Calculated properties

We ran derived from HSE06, and from the study of doping limits (r2SCAN+rVV10, against HSE06's band edges) on Tl₂Sr₃O₄ (space group P3̄m1, No. 164) and found that its energy difference between the n-type and p-type doping limits is 1.85 eV. When Li2ZnSe2 (space group Pmm2) is calculated with derived from HSE06, and from the study of doping limits (r2SCAN+rVV10, against HSE06's band edges), the energy difference between the n-type and p-type doping limits is 0.98 eV. We ran derived from HSE06, and from the study of doping limits (r2SCAN, against HSE06's band edges) on Li₂Zn₃SnS₆ (space group P4̄2₁m, No. 113) and found that its energy difference between the n-type and p-type doping limits is 0.53 eV. When Ca₂CuH₅ (space group Ama2, No. 40) is calculated with derived from HSE06, and from the study of doping limits (r2SCAN+rVV10, against HSE06's band edges), the energy difference between the n-type and p-type doping limits is 1.66 eV. When Mg₄BeGa₆Al₄Te₂₀ (space group C2, No. 5) is calculated with derived from HSE06, and from the study of doping limits (r2SCAN, against HSE06's band edges), the energy difference between the n-type and p-type doping limits is 0.70 eV. When NaLi₅Ga₇AlSb₂Te₁₂ (space group P1, No. 1) is calculated with derived from HSE06, and from the study of doping limits (r2SCAN, against HSE06's band edges), the energy difference between the n-type and p-type doping limits is 0.73 eV. We ran derived from HSE06, and from the study of doping limits (r2SCAN+rVV10, against HSE06's band edges) on Li₃MgBeAl₇Sb₄Te₈ (space group P1, No. 1) and found that its energy difference between the n-type and p-type doping limits is 0.50 eV. When ZnAlPSe (space group P3m1, No. 156) is calculated with derived from HSE06, and from the study of doping limits (r2SCAN+rVV10, against HSE06's band edges), the energy difference between the n-type and p-type doping limits is 1.10 eV.